Cu4Ba2SrCaBi4 (C2/m) was studied in TM, where its calculated Eg equals 0.00 eV.
Within HISS, Zr3TaNb8 (R3m) is found to have a calculated Eg of 0.00 eV.
NbMo2Pt2Ga6 (Cm) (on the lattice of NbMo2Pt2Al6) was studied in hybrid DFT (HSE06), where its calculated Eg equals 0.00 eV.
Pd5Sn (C2/m) was studied in DFT (LDA), where its calculated Eg equals 0.00 eV.
C14H24Ge2 (C2/m) was studied in sX-LDA, where its calculated Eg equals 5.19 eV.
Ag2InGaO4 (P-31m) was studied in M06-HF, where its calculated Eg equals 9.56 eV.
Within hybrid DFT (HSE06), 15R-ZnS (R3m) is found to have a calculated Eg of 3.44 eV. Measurements on ZnS (phase not stated) find a band gap of 3.6 eV (300 K).
Within hybrid DFT (HSE06), ZrNb2Ti3Ge2Si (Amm2) is found to have a calculated Eg of 0.00 eV.